With r2SCAN's bands fitted to HSE06's (with spin-orbit coupling), we obtain for ordered CuAlSe0.5S1.5 (C2, #5) a band gap used in the calculation (HSE06 with spin-orbit coupling) of 2.86 eV.
Calculations on BiAsO4 (I41/a, #88) with r2SCAN's bands fitted to HSE06's (with spin-orbit coupling) yield a band gap used in the calculation (HSE06 with spin-orbit coupling) of 3.86 eV.
With r2SCAN's bands fitted to HSE06's (with spin-orbit coupling), we obtain for CsK2Ag3As2 (R-3m, #166) a band gap used in the calculation (HSE06 with spin-orbit coupling) of 1.47 eV.
Calculations on Zn4SeS3 (R3m) with r2SCAN's bands fitted to HSE06's (with spin-orbit coupling) yield a band gap used in the calculation (HSE06 with spin-orbit coupling) of 2.65 eV.
Calculations on CsGaS2-mC16 (C2/c) with r2SCAN's bands fitted to HSE06's (with spin-orbit coupling) yield a band gap used in the calculation (HSE06 with spin-orbit coupling) of 4.41 eV.
Calculations on CaPdP2O7 (Imma, #74) with r2SCAN's bands fitted to HSE06's (with spin-orbit coupling) yield a band gap used in the calculation (HSE06 with spin-orbit coupling) of 2.38 eV.
With r2SCAN's bands fitted to HSE06's (with spin-orbit coupling), we obtain for Be2SnSiSb4 (I-4) a band gap used in the calculation (HSE06 with spin-orbit coupling) of 0.33 eV.
Calculations on LiCuV2O6 (R3, #146) (temperature: 300, bands: hse06, carriers: electrons, doping: 19) with r2SCAN's bands fitted to HSE06's (with spin-orbit coupling) yield a band gap used in the calculation (HSE06 with spin-orbit coupling) of 1.70 eV.
With r2SCAN's bands fitted to HSE06's (with spin-orbit coupling), we obtain for GaAlN2 (Pna21) (temperature: 600, bands: hse06, carriers: holes, doping: 19) a band gap used in the calculation (HSE06 with spin-orbit coupling) of 4.40 eV.
With r2SCAN's bands fitted to HSE06's (with spin-orbit coupling), we obtain for Ge2SiS6 (C2/c, #15) a band gap used in the calculation (HSE06 with spin-orbit coupling) of 2.88 eV.
Calculations on ordered CdSiAs0.5P1.5 (C2, #5) with r2SCAN's bands fitted to HSE06's (with spin-orbit coupling) yield a band gap used in the calculation (HSE06 with spin-orbit coupling) of 1.90 eV.
Calculations on Cu2MgGeSe4 (I-42m) with r2SCAN's bands fitted to HSE06's (with spin-orbit coupling) yield a band gap used in the calculation (HSE06 with spin-orbit coupling) of 1.15 eV.
With r2SCAN's bands fitted to HSE06's (with spin-orbit coupling), we obtain for MgSnP2 (I-42d, #122) a band gap used in the calculation (HSE06 with spin-orbit coupling) of 2.10 eV.
With r2SCAN's bands fitted to HSE06's (with spin-orbit coupling), we obtain for Mg5ZnO6 (C2/m, #12) a band gap used in the calculation (HSE06 with spin-orbit coupling) of 5.50 eV.
Calculations on Al2GeS (I-42d, #122) with r2SCAN's bands fitted to HSE06's (with spin-orbit coupling) yield a band gap used in the calculation (HSE06 with spin-orbit coupling) of 1.74 eV.
Calculations on Ga4GeSb2Se (I-42m, #121) with r2SCAN's bands fitted to HSE06's (with spin-orbit coupling) yield a band gap used in the calculation (HSE06 with spin-orbit coupling) of 0.52 eV.
Calculations on MgCdZn2Te4 (I-4) (temperature: 900, bands: hse06, carriers: holes, doping: 19) with r2SCAN's bands fitted to HSE06's (with spin-orbit coupling) yield a band gap used in the calculation (HSE06 with spin-orbit coupling) of 2.04 eV.
Calculations on 1T-GeS2 (P-3m1, #164) with r2SCAN's bands fitted to HSE06's (with spin-orbit coupling) yield a band gap used in the calculation (HSE06 with spin-orbit coupling) of 1.46 eV.
With r2SCAN's bands fitted to HSE06's (with spin-orbit coupling), we obtain for InSbS3 (P21/m, #11) a band gap used in the calculation (HSE06 with spin-orbit coupling) of 1.32 eV.
With r2SCAN's bands fitted to HSE06's (with spin-orbit coupling), we obtain for Cu2O (Pn-3m, #224) a band gap used in the calculation (HSE06 with spin-orbit coupling) of 1.85 eV.
Calculations on In2Se3 (Cc, #9) with r2SCAN's bands fitted to HSE06's (with spin-orbit coupling) yield a band gap used in the calculation (HSE06 with spin-orbit coupling) of 1.43 eV.
Calculations on orthorhombic MgSiN2 (Pna21) with r2SCAN's bands fitted to HSE06's (with spin-orbit coupling) yield a band gap used in the calculation (HSE06 with spin-orbit coupling) of 5.60 eV.
With r2SCAN's bands fitted to HSE06's (with spin-orbit coupling), we obtain for Tl2HfTe3 (P21/m) (temperature: 600, bands: hse06, carriers: holes, doping: 19) a band gap used in the calculation (HSE06 with spin-orbit coupling) of 0.27 eV.
With r2SCAN's bands fitted to HSE06's (with spin-orbit coupling), we obtain for CuAl3As2Se2 (P-4m2) a band gap used in the calculation (HSE06 with spin-orbit coupling) of 1.97 eV.